Simulation summary

Mg3ZnSe4 [Cmmm] | HSE06@PBE | calculated band gap E$_{g}$: 1.2 eV
PdSeS(001) surface [P2$_{1}$/c], 8.5 Å thick film | DFT (PBEsol) | calculated band gap E$_{g}$: 0.0 eV; vs experimental value: bulk PdSeS (PdS2 type): band gap 0.65 eV
In$_{2}$GeSiO$_{7}$ [Cm] | HSEsol | calculated band gap E$_{g}$: 4.1 eV
α-quartz germanium(IV) oxide(0001) surface [P3$_{2}$21], 9.6 Å thick film | DFT-LDA | calculated band gap E$_{g}$: 3.3 eV; vs experimental value: bulk GeO2 (hexagonal, quartz type, P3121): band gap 6.6 eV
Bi2Sb2S3Te3 [Cm], sheet, 2 layers | HSE06@PBE | calculated band gap E$_{g}$: 0.8 eV
Pb$_{3}$SiGe$_{2}$C$_{6}$ [P31m] | DFT (PBE) | calculated band gap E$_{g}$: 0.3 eV
ThCu2Si2 [I4/mmm], (100) surface, 6.1 Å film | r²SCAN+D3(BJ)-ATM | calculated band gap E$_{g}$: 0.0 eV
Li$_{2}$In$_{2}$TaNb$_{3}$N$_{8}$ [C222] | DFT (PBEsol) | calculated band gap E$_{g}$: 0.0 eV